Calculations on YAu4Bi [F-43m] with DFT-r2SCAN yield an Y-site V_zz of 0.00 ×10²¹ V/m² and a Bi-site V_zz of 0.00 ×10²¹ V/m².

With DFT-r2SCAN, we obtain for Np2K3O5F2 [I4/mmm, no. 139] a magnetization of 0.28 T.